HSE run on Sc3MnS4 (space group Pm-3m) (remark: doubtful: it includes the strain energy of another functional's geometry) finished: E_mix (ref. ScS and MnS, both Fm-3m) = 10.10 meV atom⁻¹